DFT results

Calculations on Ba2AuN (R-3m, #166) with HSE06 + SOC yield a S (undoped, τ ∝ 1/DOS, 600 K) of -748 μV/K and a S (undoped, τ ∝ 1/DOS, 900 K) of -515 μV/K.
Calculations on KNaGeO3 (Pna21) with DFT (r2SCAN) yield a powder SHG coefficient of 0.32 pm/V, a maximum second-order NLO coefficient d for co-polarized fundamental and SH waves of 0.56 pm/V and a Miller's rule coefficient Δ of 0.066 pm/V.
With DFT (r2SCAN), we obtain for CaCu2O4 (Pmna, #53) (for T = 300 K) a median mean free path of heat-carrying phonons of 27 nm, a median speed of heat-carrying phonons of 3.1 km/s and a median τph (heat carriers) of 9.2 ps.
Calculations on spinel CuRh2S4 with DFT (r2SCAN) yield a copper phonon band centre of 143 cm-1, a rhodium phonon band centre of 168 cm-1 and a sulfur phonon band centre of 292 cm-1.
With DFT (r2SCAN), we obtain for La2SiO4Te (Pbcm, #57) a mean on-site interatomic force constant (IFC) for La of 150 N/m, a mean on-site interatomic force constant (IFC) for Si of 687 N/m, a mean on-site interatomic force constant (IFC) for O of 246 N/m and a mean on-site interatomic force constant (IFC) for Te of 87 N/m.
With r²SCAN+rVV10 and r²SCAN, we obtain for BaSr2CaSb2O (I4mm, #107) a largest longitudinal component of the piezoelectric stress tensor in any direction of 1.08 C/m2, a max. longitudinal piezo coefficient d of 26.8 pC/N, a largest piezoelectric shear constant d of 29.4 pC/N, a hydrostatic piezoelectric strain coefficient (magnitude) of 13.2 pC/N, an effective g33 along the optimum direction of 173 mV m/N and a max. thickness-mode k² of 15.3 %.
Calculations on MnP4 (Cc) with DFT (r2SCAN) yield a manganese phonon band centre of 308 cm-1 and a phosphorus phonon band centre of 352 cm-1.
With DFT (r2SCAN), we obtain for Na8CeSi6O18 (R-3m, #166) (remark: has imaginary modes) a most negative phonon frequency of -117 cm-1, a largest phonon frequency in the Brillouin zone of 1182 cm-1 and a zone-center wavenumber νLO of the highest longitudinal mode of 1182 cm-1.